Simulation summary

1. rhombohedral ZnIn4Sb4S [R3m]: HSE (remark: doubtful: the gap is so narrow that the bands may be inverted) hole eff. mass (directional harmonic avg.) 0.065 m_e
2. MgAl5 [P-62m]: PET-OMat-S (machine-learned potential) volume per atom 17.5 A^3/atom
3. orthorhombic RbAgO2 [Cmcm]: r²SCAN+D4 εs 6.4
4. orthorhombic BaAlGaSe4 [Ama2]: PET-OMat-S+D3(BJ) (machine-learned potential) volume per atom 28.5 A^3/atom
5. tetragonal BaMg2Cu2 [I4/mmm]: GGA-PBEsol electron-phonon resistivity at 300 K 16.2 μΩ cm
6. RuPd5 [P-62m], +1.5% uniaxial strain along [11-20]: MACE-MPA-0 (machine-learned potential) lowest ω_opt(Γ) (< 0 if imaginary) 73.37 1/cm
7. tetragonal FePdPt2 [P4/mmm], -1.5% [110] uniaxial strain: DFT-LDA (remark: doubtful) mean Fermi speed 2.570 10⁵ m/s, spin polarization near the Fermi level -49.15 %
8. monoclinic NaSe [C2/m]: HSE calculated density 3.436 g/cm^3, average nearest-neighbor distance 2.690 Å, lattice parameter a 6.154 Å, b-axis lattice constant 5.912 Å, c 5.977 Å, interaxial angle β in the conventional cell 115.0 degrees [measured: NaSe (Li2O2 type, P63/mmc): density = 3.35 g/cm³]